Simulation summary

Ba3 Hg1 Te3 (space group P4/nmm) was studied in r²SCAN+rVV10, where its bulk modulus equals 30 GPa.
Al12 Fe4 Zr3 (space group P6₃/mmc) was studied in r2SCAN, where its bulk modulus equals 118 GPa.
Ge3 Lu5 (space group Pnma) was studied in r2SCAN, where its bulk modulus equals 78 GPa.
Bi1 La2 N1 (space group R-3m) was studied in r²SCAN+rVV10, where its bulk modulus equals 76 GPa.
Cs1 Pt50 (space group I4/m) was studied in PBEsol, where its bulk modulus equals 266 GPa.
In1 Lu1 Pd1 (space group P-62m) was studied in r2SCAN, where its bulk modulus equals 101 GPa.
Ca3 O7 Sn2 (space group Amm2) was studied in r2SCAN, where its bulk modulus equals 139 GPa.
Within r²SCAN+rVV10, La1 Lu1 S3 (space group Pnma) is found to have a bulk modulus of 76 GPa.
Within r2SCAN, PrCuO2 (space group R-3m) is found to have a bulk modulus of 114 GPa.
Hg1 Na2 Po2 Sr2 Te1 (space group R-3m) was studied in r²SCAN+rVV10, where its bulk modulus equals 29 GPa.
Within r2SCAN, Sc11Ti13N22 (space group C2/m) is found to have a bulk modulus of 227 GPa.
Ba1 La1 N3 Si1 (space group Cmce) was studied in r2SCAN, where its bulk modulus equals 120 GPa.
Ag1 Li1 S3 Si1 (space group P2₁/c) was studied in r²SCAN+rVV10, where its bulk modulus equals 42 GPa.
Ge2 Ir1 Ni1 (space group Pmn2₁) was studied in r2SCAN, where its bulk modulus equals 170 GPa.
Within r2SCAN, C2 Mg1 N2 Ti3 (space group R-3m) is found to have a bulk modulus of 238 GPa.
ordered ZrFeGe₀.₅Si₀.₅ (space group Pmma) was studied in r2SCAN, where its bulk modulus equals 144 GPa.